Computed values

Crystal	Case	Method	Remark	Iridium-oxygen distance in the transition-state geometry, for the bond that forms [Å]	Length of the shortest of 3 scissile Ir-O bonds in the transition-state geometry [Å]	Ir–O separation at the saddle point (longest of 3 bonds broken in the reaction) [Å]	ν_imag of the transition state (lower bound) [cm⁻¹]
(111) surface of iridium carrying 8.8 O per nm² on the terrace	etch step *IrO2 + *O → IrO3(g) (the Ir is an adatom, and takes O from the terrace), surface area of 1.02 nm² per cell	r2SCAN+rVV10	its electronic state is in doubt	2.39	2.04	3.76	202